| formula | symmetry | case | method | remark | calculated widest gap near the Fermi level [eV] | calculated gap between filled and empty levels [eV] | net spin moment of the cell [μB] | largest spin moment on one atom [μB] |
|---|---|---|---|---|---|---|---|---|
| Ga3Al2PAs4 | P1 | neutral vacancy on the As sublattice (V_{As}) (site 1 of 4), simulation box of 30 atoms | N12-SX | doubtful: a hybrid seldom loses a moment, so this one has probably kept a false state from its start | 0.838 | 0.000 | 0.000 | 0.000 |